Calculated properties

With SevenNet-0+D3(BJ) (machine-learned potential), we obtain for Bi5GaSe4Te5 [P3m1] a volume per atom of 30 Å³ per atom.